intermetallic Ba6PtCu [R-3, No. 148] was studied in r2SCAN, where its D_calc equals 4.36 g cm⁻³, its energy above the convex hull of competing phases equals 32 meV/atom and its crystal binding energy relative to isolated atoms equals 2.99 eV atom⁻¹. cesium manganese vanadium oxide (Cs3Mn3V4O16) [P-1, No. 2] (temperature: 300) was studied in Boltzmann equation in the hybrid HSE06, where its avg. phonon linewidth/frequency (300 K, BTE, HSE06) equals 4.35 % and its wave-like tunneling fraction of κL at 300 K from the Boltzmann transport equation with HSE06 equals 35.73 %. Within r2SCAN, the (150) facet of calcium cadmium phosphide (Ca2CdP2) [Cmc2_1, No. 36] is found to have an E_surf of 0.86 J/m^2. The (120) facet of silver palladium sulfide (AgPd3S4) [P4_2/m, No. 84] was studied in r2SCAN+rVV10, where its E_surf equals 0.95 J/m^2.